DFT results

| Compound | System | Method | Remark | Hirshfeld charge on Hf in the product [e] |
|---|---|---|---|---|
| the gas-phase reaction HfI4 + cyclo[OSiH2OSiH2OSiH2OSiH2] → Hf(OSiH2OSiH2OSiH2OSiH2I)I3 | second reactant: a molecular model of a siloxane ring of four Si; surface modeled: silica | ωB97X-D3(BJ) | the new group bends back onto the metal, which a surface may not allow | 0.53 |